First-principles data

Si(NH2)2(OH)-OSiH3 + OH⁻ reaction in water (Si–O cleavage, silicon oxynitride cluster model), 1 M etchant, 3 more waters treated explicitly, associative channel; DLPNO-CCSD(T)/CBS//B3LYP-D4 plus ωB97M-V/SMD solvation (remark: this method missed its lab check); free energy of the pre-reaction complex with respect to the isolated reactants at 25 °C -8.3 kJ/mol; ΔG_TS1 referenced to the separate reactants (Si–O bond making and H transfer, T = 25 °C) 54.9 kJ/mol; relative Gibbs energy of the intermediate adduct (25 °C, separated reactants taken as zero) 15.6 kJ/mol; ΔG_TS2 relative to the free reactants (Si-O breaking, T = 25 °C) 37.4 kJ/mol; product-complex free energy at 25 °C, referenced to the free reactants 11.6 kJ/mol